HfBaCCl(11-20) surface [R3m], 5.4 Å thick film
functional: PBE
surface energy: 0.53 J m⁻²